Calculated properties

| crystal | method | remark | result |
|---|---|---|---|
| Tl/ZnS(001) metal-semiconductor junction | r²SCAN | - | interface energy per unit area 0.265 J/m^2 |
| bcc vanadium | r2SCAN+rVV10 | - | work of adhesion to the MgO(001) surface from r2SCAN with the rVV10 van der Waals correction 2.52 J/m^2; r2SCAN+rVV10 interface energy with MgO(001) 1.66 J/m^2; adhesion-to-cohesion ratio for contact with MgO(001) at the r²SCAN-rVV10 level 0.43 |
| tetragonal Mn2Au(001)/cubic CaTe(100) stack | r2SCAN+rVV10 with HSE06 band edges | this method failed a lab check: a barrier's change between two metals on one substrate | n-type barrier height 0.683 eV; p-type barrier height 1.34 eV |
| Pm-3m ScPt3(100) on P63/mmc LiO(10-10), fit 3 | r2SCAN+rVV10 | this method failed a lab check: work of separation | W_sep 3.49 J/m^2 |